DFT results

low-density a-InGaZnO4 model with ρ = 5.53 g·cm⁻³, In atom (with a share of the trapped electrons; neighbours O at 2.11, 2.13 and 2.41 Å; nearest metal Zn at 2.61 Å; 4.38 Å from the defect) at interstitial H (charge -1; as a hydroxyl; nearest metals Zn at 2.5 Å, Zn at 2.5 Å, Zn at 2.7 Å, Zn at 3.2 Å and Zn at 3.6 Å) by r²SCAN ΔSCF (remark: not checked against measurements; a learned potential made the glass; it may ionize in a larger cell; metals trap two of the electrons, and in HSE06 such forms are almost never as stable as charge +1; includes a lasting rearrangement of the glass; without the cell's charged background, about 0.2 eV higher per unit of positive charge) → ΔBE(In 3d) relative to the In mean in the defect-free film -0.78 eV